{"compound": "Hf-Ir-Cu compound Hf₄Ir₃Cu", "space_group": "I4/mmm", "system": "Ni incorporated on the Ir sublattice (8-fold site), 1 in every 12 substituted", "method": "DFT-r2SCAN", "density of states within about 0.4 eV of the Fermi energy [states/eV per atom]": 0.585}